With r2SCAN, we obtain for a Ga atom (bonded to 5 O; to 4 O without the defect; 3.62 Å from the defect) at an O vacancy holding one H (charge +1; as H on metal; the missing O was bonded to 3 Ga; nearest metals Ga at 1.7 Å, Ga at 1.8 Å, Ga at 2.6 Å, Ga at 3.3 Å and Ga at 3.4 Å) in amorphous Ga-Zn oxide (Ga:Zn = 5:1) (remark: such values missed their lab check; a learned potential made the glass; includes a lasting rearrangement of the glass) a ⁷¹Ga quadrupole coupling C_Q (eQV_zz/h) of -20.7 MHz and a quadrupolar asymmetry parameter η_Q of 0.82.
With LAK on r²SCAN geometries, we obtain for a Ga atom (bonded to 4 O; 3.72 Å from the defect) at an O vacancy (charge +2; the missing O was bonded to 3 Ga and 1 Zn; nearest metals Ga at 2.4 Å, Ga at 2.4 Å, Ga at 2.5 Å, Zn at 2.7 Å and Zn at 3.0 Å) in amorphous oxide of Ga and Zn in the atomic ratio 2:1 (remark: such values missed their lab check; a learned potential made the glass; includes a lasting rearrangement of the glass) a ⁷¹Ga quadrupole coupling C_Q (eQV_zz/h) of -19.0 MHz.